Formula; Symmetry; Method; Result
Sc4SeS3; P6_3/mmc, no. 194; r2SCAN; "Sc 3d partial density of states at the Fermi level per eV per Sc atom 0.74; Se 4p partial density of states at the Fermi level per eV per Se atom 0.042; S 3p partial density of states at the Fermi level per eV per S atom 0.043"
Ni2ScP2; I4/mmm, no. 139; r2SCAN; "Sc 3d partial density of states at the Fermi level per eV per Sc atom 0.39; Ni 3d partial density of states at the Fermi level per eV per Ni atom 0.30; P 3p partial density of states at the Fermi level per eV per P atom 0.14"
La4In5S13; Pbam; r2SCAN; "La 5d partial density of states at the Fermi level per eV per La atom 0.15; La 4f partial density of states at the Fermi level per eV per La atom 0.036; In 5s partial density of states at the Fermi level per eV per In atom 0.18; In 5p partial density of states at the Fermi level per eV per In atom 0.034; S 3p partial density of states at the Fermi level per eV per S atom 0.048"
Ga3Pt4MgSr2; P-4m2, no. 115; r2SCAN; "Sr 4d partial density of states at the Fermi level per eV per Sr atom 0.41; Pt 5d partial density of states at the Fermi level per eV per Pt atom 0.27; Ga 4s partial density of states at the Fermi level per eV per Ga atom 0.078; Ga 4p partial density of states at the Fermi level per eV per Ga atom 0.50"